DFT results

[HISS+SOC] Mo₃S₆Se₂Sn in P3m1 (remark: doubtful): computed E_g (direct) = 1.349 eV
[PET-OMat-S (machine-learned potential)] Y4Au3Li in P4/mmm, +2.4% biaxial strain in the (001) plane, other dimensions held: elastic strain energy = 11.50 meV per atom, mean biaxial stress (tension positive) = 3.091 GPa